[DFT (r2SCAN)] bismuth telluride in R-3c: lowest zone-center optical phonon frequency (negative if imaginary) = 14.16 cm-1
[DFT (PBEsol)] Ti3AgN2 in P6_3/mmc: lowest zone-center optical phonon frequency (negative if imaginary) = 44.18 cm-1, phonon-limited basal-plane resistivity at room temperature = 43.49 μΩ cm, phonon resistivity ρ_ph parallel to c at room temperature = 31.70 μΩ cm, total EPC strength λ = 0.534, electronic mean free path ℓ at room temperature = 3.818 nm
[DFT (PBEsol)] CaLaIrCu in Amm2: lowest zone-center optical phonon frequency (negative if imaginary) = 87.72 cm-1
[DFT (PBEsol)] CsMg4P2As in P4/mmm: lowest zone-center optical phonon frequency (negative if imaginary) = 36.86 cm-1
[HISS] YV2Ga2 in I4/mmm, pressure: 10 GPa: lowest zone-center optical phonon frequency (negative if imaginary) = 163.7 cm-1
[r2SCAN+D3(BJ)] antimony trifluoride in Ama2, pressure: 1.5 GPa: lowest zone-center optical phonon frequency (negative if imaginary) = 61.51 cm-1
[hybrid DFT (HSE06)] NiAs-type ScTe in P63/mmc, +2% biaxial strain in the (11-20) plane: lowest zone-center optical phonon frequency (negative if imaginary) = 115.9 cm-1
[rVV10] Al2PbBr6 in R3, in the Ga2PbBr6 lattice: lowest zone-center optical phonon frequency (negative if imaginary) = 32.36 cm-1
[DFT-LDA] CuZnInSe3 in Cm: lowest zone-center optical phonon frequency (negative if imaginary) = 54.74 cm-1
[DFT (PBEsol)] LiLaNBr in R3m: lowest zone-center optical phonon frequency (negative if imaginary) = 59.82 cm-1, relative permittivity ε_r (electronic contribution, averaged over directions) = 5.598, average κ_L at room temperature = 3.548 W/mK, phonon thermal conductivity κ_ph in the plane normal to c at room temperature = 4.471 W/mK, phonon thermal conductivity along the c-axis at room temperature = 1.701 W/mK, lattice thermal conductivity (κ_xx + κ_yy + κ_zz)/3 at room temperature with one isotope per element = 3.564 W/mK
[DFT (PBEsol)] CdH4O2Br2 in C2/m: lowest zone-center optical phonon frequency (negative if imaginary) = -86.35 cm-1, relative permittivity ε_r (electronic contribution, averaged over directions) = 2.930, directionally averaged long-wavelength refractive index = 1.712
[hybrid DFT (HSE06)] YAu3Ge in P4mm: lowest zone-center optical phonon frequency (negative if imaginary) = 52.45 cm-1